DFT results

- Hf_Si near the interface of amorphous SiO₂ capped with orthorhombic Hf₀.₅Zr₀.₅O₂(100), within a-SiO₂, 2.1 Å beyond interface 2, first shell of 4 O: HSE (remark: one site in one model; a metastable level; includes a wider rearrangement of the stack; involves a charge at which the stack's own anions bond to each other; not converged with the cell's size; its depth differs with its charge; this method missed its lab check; includes rebonding) vertical level above valence band of orthorhombic Hf0.5Zr0.5O2 (charge +3 to +2) 3.05 eV, relaxation energy after the vertical transition (charge +3 to +2) 1.79 eV, mass-weighted displacement ΔQ between the charge states (+3/+2) 6.1 amu^½ Å
- O interstitial near the o-Hf₀.₅Zr₀.₅O₂(100)/a-Al₂O₃ interface, 0.6 Å into the orthorhombic Hf0.5Zr0.5O2 from interface 1, bonded to 1 Hf + 1 O + 1 Zr at charge 0, bonded to 2 Al + 1 Hf + 1 Zr at charge -2: HSE (remark: one site in one model; a metastable level; the defect moves or rebonds away from this site; its depth differs with its charge; this method missed its lab check; includes rebonding) vertical level above valence band of orthorhombic Hf0.5Zr0.5O2 (charge -1 to -2) 3.78 eV, relaxation energy after the vertical transition (charge -1 to -2) 1.77 eV, vertical level above valence band of orthorhombic Hf0.5Zr0.5O2 (charge -2 to -1) 0.42 eV, relaxation energy after the vertical transition (charge -2 to -1) 1.59 eV, mass-weighted displacement ΔQ between the charge states (-1/-2) 8.0 amu^½ Å